Compound; System; Functional; Remark; Zn 1s XPS binding energy shift (initial-state approximation) referenced to the mean of all Zn sites in the defect-free film [eV]; Initial-state Zn 1s core-level binding energy shift relative to the same atom in the defect-free structure [eV]
glassy InGaZnO₄; "Zn atom (bonded to 4 O; 3.84 Å from the defect) at an O vacancy holding one H (charge -1; as H on metal; the missing O was bonded to 1 Ga and 3 Zn; nearest metals Zn at 1.8 Å, Zn at 1.9 Å, Zn at 2.0 Å, Ga at 3.0 Å and In at 3.3 Å)"; r²SCAN; "not checked against measurements; a learned potential made the glass; it may ionize in a larger cell; metals trap two of the electrons, and in HSE06 such forms are almost never as stable as charge +1; without the cell's charged background, about 0.2 eV higher per unit of positive charge; with the core hole its sign may differ"; 0.38; -0.06